Computed values

monoclinic indium sulfide In2S3 (Cm, No. 8) by DFT-r2SCAN -> RI for light linearly polarised in the direction θ = 1° (from z), φ = 180° (from x) 2.467, index of refraction for a-polarized light 2.675, index of refraction for b-polarized light 2.704 [expt.: In2S3 (γ, P-3m1): refractive index = 3.06 (300 K, As-doped)]
hexagonal Ba3CaTiWO9 (P63mc, No. 186) by DFT-r2SCAN -> n_o 2.020, refractive index n_c (E ∥ c) 1.997
tetragonal copper aluminum bromide CuAlBr4 (P-42c, No. 112) by DFT-r2SCAN -> n_o 1.857, refractive index n_c (E ∥ c) 1.903
orthorhombic Cu3TaTe2Se2 (Cmm2, No. 35) by DFT-r2SCAN -> index of refraction for a-polarized light 2.869, index of refraction for b-polarized light 2.759, refractive index n_c (E ∥ c) 2.766
Y3Ga5SnO14 (P321) by DFT-r2SCAN -> n_o 1.917, refractive index n_c (E ∥ c) 1.960
monoclinic C14H20Cl2N2Na2O7S2 (C2, No. 5) by r²SCAN and r²SCAN+rVV10 -> index of refraction for b-polarized light 1.604, RI for light linearly polarised in the direction θ = 39° (from z), φ = 180° (from x) 1.641, RI for light linearly polarised in the direction θ = 51° (from z), φ = 0° (from x) 1.705
Na2BaSi2O6 (P21) by DFT-r2SCAN -> RI for light linearly polarised in the direction θ = 77° (from z), φ = 180° (from x) 1.605, index of refraction for b-polarized light 1.617, RI for light linearly polarised in the direction θ = 13° (from z), φ = 0° (from x) 1.626
ZnGaAlTe3Se (P1) by DFT-r2SCAN -> RI for light linearly polarised in the direction θ = 65° (from z), φ = −49° (from x) 2.731, RI for light linearly polarised in the direction θ = 89° (from z), φ = 41° (from x) 2.804, RI for light linearly polarised in the direction θ = 25° (from z), φ = 134° (from x) 2.810
orthorhombic LiHSeO3 (P212121, No. 19) by DFT-r2SCAN -> index of refraction for a-polarized light 1.579, index of refraction for b-polarized light 1.660, refractive index n_c (E ∥ c) 1.649
tetragonal Ca(AsF6)2 (P-4m2, No. 115) by DFT-r2SCAN -> n_o 1.392, refractive index n_c (E ∥ c) 1.389
GaAlSb2 (I-42d) by DFT-r2SCAN -> n_o 3.497, refractive index n_c (E ∥ c) 3.481
tetragonal copper magnesium gallium sulfide CuMg2GaS4 (I-42m, No. 121) by DFT-r2SCAN -> n_o 2.317, refractive index n_c (E ∥ c) 2.214
tetragonal indium aluminum arsenide In2AlAs3 (I-4m2, No. 119) by DFT-r2SCAN -> n_o 3.256, refractive index n_c (E ∥ c) 3.236
Cu2MgSiTe4 (I-42m) by r²SCAN and r²SCAN+rVV10 -> n_o 2.980, refractive index n_c (E ∥ c) 3.156
trigonal ZnGeSe2 (P3m1, No. 156) by DFT-r2SCAN -> n_o 3.337, refractive index n_c (E ∥ c) 3.098
tetragonal AuAsO4 (I-4, No. 82) by DFT-r2SCAN -> n_o 2.307, refractive index n_c (E ∥ c) 1.799